Calculations on MgPtSn (P-62m) with DFT-PBEsol yield a density of states within about 0.4 eV of the Fermi energy of 0.352 states/eV per atom.
Calculations on tetragonal Mg$_2$ScZn (I4/mmm) with r2SCAN+D3(BJ)-ATM yield a density of states within about 0.4 eV of the Fermi energy of 0.471 states/eV per atom.
With optB86b-vdW, we obtain for sudovikovite (platinum diselenide) a density of states within about 0.4 eV of the Fermi energy of 0.269 states/eV per atom.
Calculations on a Cu$_{\mathrm{Fe}}$ center (next to 6 Ga and 3 U) in trigonal Fe$_2$Ga$_3$PtU$_3$ (P3) (1 in 6) with DFT-r2SCAN (remark: doubtful) yield a density of states within about 0.4 eV of the Fermi energy of 1.060 states/eV per atom, a spin polarization near the Fermi level of 20.92 %, a total magnetization of the cell of 4.502 μ_B and a largest atomic spin magnetic moment of 2.104 μ_B.
Calculations on tetragonal As$_3$La$_2$PPd$_4$ (P$\bar{4}$m2) with r2SCAN+D3(BJ)-ATM yield a density of states within about 0.4 eV of the Fermi energy of 0.351 states/eV per atom.
Calculations on rhombohedral C$_4$OTi$_5$ (R$\bar{3}$m) with r2SCAN+rVV10 yield a density of states within about 0.4 eV of the Fermi energy of 0.361 states/eV per atom.
Calculations on a neutral V$_{\mathrm{Ga}}$ center (4-fold site) in tetragonal Ca$_2$Ga$_3$Pd$_4$Sb (P$\bar{4}$m2) (30-atom cell) with rev-vdW-DF2 yield a density of states within about 0.4 eV of the Fermi energy of 0.483 states/eV per atom.
Calculations on tetragonal BiP$_2$Sr$_4$ (I$\bar{4}$2d) with optPBE-vdW yield a density of states within about 0.4 eV of the Fermi energy of 0.794 states/eV per atom.
Calculations on a Nb$_{\mathrm{Ni}}$ center in trigonal In$_3$Ni$_2$ (P$\bar{3}$m1) (1 in 12) with AM05 yield a density of states within about 0.4 eV of the Fermi energy of 0.450 states/eV per atom.
Calculations on a neutral Mg-on-Ca antisite (17-fold site) in Ca3Mg3In8 (C2/m) (28-atom cell) with DFT-PBEsol yield a density of states within about 0.4 eV of the Fermi energy of 0.383 states/eV per atom.
With r2SCAN+SOC, we obtain for a Ti$_{\mathrm{V}}$ center in tetragonal V$_4$W$_5$ (I4/mmm) (12.5% Ti) a density of states within about 0.4 eV of the Fermi energy of 0.837 states/eV per atom.
Calculations on Ni3Al2 (Fdd2) with r2SCAN+rVV10 yield a density of states within about 0.4 eV of the Fermi energy of 0.603 states/eV per atom.
With DFT-r2SCAN, we obtain for Cl substituting for O (next to 6 Cd) in Cd4HgO5 (C2/m) (1 in 15) a density of states within about 0.4 eV of the Fermi energy of 0.045 states/eV per atom.
Calculations on a neutral V$_{\mathrm{Rb}}$ center in rhombohedral EuO$_2$Rb (R$\bar{3}$m) (28-atom cell) with DFT-HSE06 yield a density of states within about 0.4 eV of the Fermi energy of 0.174 states/eV per atom, a spin polarization near the Fermi level of 97.57 %, a total magnetization of the cell of 41 μ_B and a largest atomic spin magnetic moment of 5.979 μ_B.
Calculations on a N$_{\mathrm{B}}$ center in WC-type ruthenium monoboride (12.5% N) with BEEF-vdW yield a density of states within about 0.4 eV of the Fermi energy of 0.350 states/eV per atom.
Calculations on a neutral Pd vacancy in Ti6PdIn (Pm-3) (32-atom cell) with DFT-r2SCAN yield a density of states within about 0.4 eV of the Fermi energy of 1.231 states/eV per atom.
With DFT-PBEsol, we obtain for a neutral Nb$_{\mathrm{Ir}}$ center in tetragonal IrNbTa$_2$ (P4$_2$/mmc) (32-atom cell) a density of states within about 0.4 eV of the Fermi energy of 0.666 states/eV per atom.
Calculations on Pt substituting for Au in Zr2AuAl2 (P4/mbm) (1 in 8) with AM05 yield a density of states within about 0.4 eV of the Fermi energy of 0.444 states/eV per atom.
Calculations on a neutral V$_{\mathrm{Sn}}$ center (site 2 of 4) in monoclinic CGe$_7$Si$_4$Sn$_4$ (Pm) (32-atom cell) with DFT-r2SCAN yield a density of states within about 0.4 eV of the Fermi energy of 0.207 states/eV per atom.
Calculations on a P$_{\mathrm{As}}$ center (3-fold site) in monoclinic As$_2$Ba$_2$Pt (C2/m) (1 in 12) with DFT-HSE06 yield a density of states within about 0.4 eV of the Fermi energy of 0.308 states/eV per atom.
Calculations on a Bi$_{\mathrm{Pb}}$ center (site 1 of 2) in rhombohedral NbO$_6$Pb$_2$Zr (R3m) (1 in 8) with DFT-PBEsol (remark: doubtful: a missing or small moment may come from starting with too little spin, or none) yield a density of states within about 0.4 eV of the Fermi energy of 0.182 states/eV per atom.
With r2SCAN+D3(BJ), we obtain for Cl substituting for S (site 1 of 3) in Ta4MoS3Se7 (Cm) (1 in 9) (remark: doubtful: the cells may differ in a second way, such as a distortion that only some of them made, so their differences needn't come from the stated change) a density of states within about 0.4 eV of the Fermi energy of 0.490 states/eV per atom.
With DFT (LDA), we obtain for trigonal Si$_7$Ti$_{10}$ (P$\bar{3}$1m) a density of states within about 0.4 eV of the Fermi energy of 0.752 states/eV per atom.
With GAM, we obtain for Be2Hf (P6/mmm) a density of states within about 0.4 eV of the Fermi energy of 0.534 states/eV per atom.
With optPBE-vdW, we obtain for a Co$_{\mathrm{In}}$ center (site 1 of 2) in rhombohedral In$_3$Te$_4$ (R$\bar{3}$m) (1 in 12) a density of states within about 0.4 eV of the Fermi energy of 0.379 states/eV per atom.
With DFT-HSE06, we obtain for monoclinic ordered Ta$_{2.5}$Nb$_{1.5}$N$_3$ (C2/m) a density of states within about 0.4 eV of the Fermi energy of 0.271 states/eV per atom and a mixing energy relative to Nb$_4$N$_3$ and Ta$_4$N$_3$ in the I4/mmm structure of 5.187 meV/atom.
With SG4, we obtain for orthorhombic copper germanium selenide (Imm2) a density of states within about 0.4 eV of the Fermi energy of 0.200 states/eV per atom.
With HISS, we obtain for trigonal FeInMn$_7$Nb$_3$ (P3m1) a density of states within about 0.4 eV of the Fermi energy of 0.450 states/eV per atom.
With r2SCAN-L, we obtain for N substituting for C in Hf2ZrC2 (R-3m) (1 in 14) a density of states within about 0.4 eV of the Fermi energy of 0.485 states/eV per atom.
Calculations on hexagonal AsPb$_3$Zr$_5$ (P6$_3$/mcm) with DFT-r2SCAN yield a density of states within about 0.4 eV of the Fermi energy of 0.483 states/eV per atom.
Calculations on a neutral Mn$_{\mathrm{W}}$ center in triclinic manganese tungstate (P$\bar{1}$) (36-atom cell) with AM05 yield a density of states within about 0.4 eV of the Fermi energy of 0.211 states/eV per atom, a spin polarization near the Fermi level of 10.17 %, a total magnetization of the cell of 3.076 μ_B and a largest atomic spin magnetic moment of 4.426 μ_B.
Calculations on a neutral Ru-on-Ge antisite (8-fold site) in Ru3PtNi3Ge4 (P3m1) (33-atom cell) with AM05 yield a density of states within about 0.4 eV of the Fermi energy of 0.798 states/eV per atom.